First-principles data

Task: estimate the DFT-LDA result for the (110) surface of Mn3Si (Fm-3m, cubic) (7.9 Å thick film).
Answer: WF 5.2 eV

Q: What does HSE06 hybrid DFT give for the (100) surface of YScGa (P4/nmm, tetragonal) (6.4 Å thick film)?
A: The WF is 3.1 eV.

Q: What does HSE06 hybrid DFT give for the (11-20) surface of CaScCu2Ga2 (P-3m1, trigonal) (6.4 Å thick film)?
A: The WF is 4.0 eV.

Q: What does HSEsol give for the (001) surface of SrCuSn2 (Cmcm, orthorhombic) (9.0 Å thick film)?
A: The WF is 4.1 eV.

Q: What does r2SCAN meta-GGA give for the (100) surface of BaZn2Sb2 (P4/nmm) (12.6 Å film)?
A: The WF is 3.7 eV.

Q: What does HSEsol give for a (10-10) film of Ba7Sr4Ca (about 12 Å thick (on the ordered crystal's own axes), with K for the outermost Ba)?
A: The WF is 2.3 eV.

Task: estimate the r2SCAN meta-GGA result for the neutral Va(S) defect in a sheet of Hf3S2SeTe3 (supercell size: 36 atoms) (remark: doubtful).
Answer: WF 4.4 eV

Q: What does r2SCAN+D3(BJ)-ATM give for the (110) surface of Sc4Zr5 (I4/mmm, tetragonal) (20.2 Å thick film)?
A: The WF is 3.1 eV.

Q: What does GGA-PBEsol give for the (100) surface of CaAg2Ge2 (I4/mmm, tetragonal) (4.3 Å thick film)?
A: The WF is 4.0 eV.

Q: What does GGA-PBEsol give for the (11-20) surface of Zr2TaC2N (P3m1, trigonal) (4.8 Å thick film)?
A: The WF is 3.6 eV.

Q: What does GGA-PBEsol give for the (110) surface of Mg3HfNi4 (P4/mmm, tetragonal) (6.5 Å thick film)?
A: The WF is 4.2 eV.

Task: estimate the DFT-LDA result for the neutral Va(F) defect (site 1 of 3) in a sheet of In3SeF7 (supercell size: 33 atoms) (remark: doubtful).
Answer: WF 4.6 eV

Q: What does WC give for the (110) surface of Ba4CaAg (P4/mmm, tetragonal) (11.6 Å thick film)?
A: The WF is 0.9 eV.

Q: What does r2SCAN+D3(BJ) give for an isolated sheet of NbS2 (P-6m2, hexagonal) (3-layer-thick film)?
A: The WF is 6.3 eV.

Task: estimate the DFT-LDA result for an isolated sheet of Pd5SnSe2 (I4/mmm, tetragonal) (1-layer-thick film).
Answer: WF 5.0 eV

Task: estimate the vdW-DF-C09 result for Sb substituting for S (next to 1 Cr and 2 In) in a sheet of InCrS3 (1 in 12) (remark: doubtful).
Answer: WF 5.6 eV

Task: estimate the r2SCAN meta-GGA result for Bi substituting for Zr in a sheet of ZrNbSe4 (1 in 6).
Answer: WF 5.3 eV

Task: estimate the BEEF-vdW result for the (100) surface of PdCuGa (I4mm) (6.2 Å film).
Answer: WF 4.6 eV

Q: What does r2SCAN+rVV10 give for the (10-10) surface of CoNiGe (P-62m, hexagonal) (17.1 Å thick film)?
A: The WF is 4.7 eV.

Q: What does DFT-LDA give for the (11-20) surface of CdBiSb (P3m1) (10.6 Å film)?
A: The WF is 4.6 eV.

Task: estimate the r2SCAN meta-GGA result for the (11-20) surface of Ni3CuAl3 (R3m) (6.7 Å film).
Answer: WF 4.4 eV

Q: What does r2SCAN meta-GGA give for the (110) surface of Fe5Si (P4/mmm, tetragonal) (7.9 Å thick film)?
A: The WF is 4.7 eV.

Task: estimate the GAM result for the (110) surface of Ti4IrAu (P4/mmm, tetragonal) (8.6 Å thick film).
Answer: WF 3.9 eV

Task: estimate the TM result for the (0001) surface of PtCu3 (P6_3/mmc, hexagonal) (10.6 Å thick film).
Answer: WF 5.2 eV

Task: estimate the rMS-RPBEl result for the (0001) surface of NiSnSb (R-3m) (21.1 Å film).
Answer: WF 4.4 eV

Task: estimate the HSE06 hybrid DFT result for the (110) surface of MoAs2 (C2/m, monoclinic) (12.1 Å thick film).
Answer: WF 4.8 eV

Q: What does OFR2 give for the (100) surface of PdAu3In2 (C2/m) (12.0 Å film)?
A: The WF is 4.4 eV.

Q: What does N12 give for the (100) surface of Mg3Ag2Ga9 (C2/m, monoclinic) (12.0 Å thick film)?
A: The WF is 3.7 eV.

Task: estimate the HSE12+SOC result for a (001) film of Y5Ir2 (about 7 Å thick, with Cu for the outermost Ir).
Answer: WF 3.1 eV

Q: What does GGA-PBEsol give for a (100) film of Hf5C4N (about 11 Å thick ({310} on the underlying cubic axes), with Si for the outermost C) (remark: doubtful)?
A: The WF is 4.8 eV.

Q: What does r2SCAN+rVV10 give for the (100) surface of orthorhombic perovskite NaOsO3 (8.0 Å thick film)?
A: The WF is 4.8 eV.

Q: What does r2SCAN meta-GGA give for the (101) surface of SrRh2Sn2 (I4/mmm) (8.2 Å film)?
A: The WF is 4.1 eV.